Compound, Space group, Theory, Excess of the least direct gap over the band gap by DD-r2SCANH [eV]
RbCa2Ta3O10, P4/mmm, DD-r2SCANH with spin-orbit coupling, 0.36